Crystal, Symmetry, Case, Theory, Result, expt.
InGa₂As₃, Imm2, -, PET-OMat-S (machine-learned potential), "lattice thermal conductivity at room temperature, averaged over x, y and z 14.91 W/(m·K); average κL at room temperature (isotopically pure) 15.00 W/(m·K)", -
MgCdSe₂, P-4m2, -, PET-MAD-S 1.6 (machine-learned potential), "lattice thermal conductivity at room temperature, averaged over x, y and z 8.609 W/(m·K); κ_lat ⊥ c at room temperature 9.418 W/(m·K); lattice thermal conductivity κL along c at room temperature 6.992 W/(m·K); average κL at room temperature (isotopically pure) 8.991 W/(m·K)", -
In₇AlAs₈, R3m, -, PET-MAD-S 1.6+D3(BJ) (machine-learned potential), "lattice thermal conductivity at room temperature, averaged over x, y and z 15.64 W/(m·K); κ_lat ⊥ c at room temperature 16.88 W/(m·K); lattice thermal conductivity κL along c at room temperature 13.17 W/(m·K); average κL at room temperature (isotopically pure) 15.66 W/(m·K)", -
theta-alumina, -, at 1.5 GPa, PET-OMAD-S (machine-learned potential), "lattice thermal conductivity at room temperature, averaged over x, y and z 36.47 W/(m·K); average κL at room temperature (isotopically pure) 36.53 W/(m·K)", "Al2O3 (α, R-3c) at ambient pressure: thermal conductivity = 30 W/(m K) (298 K)"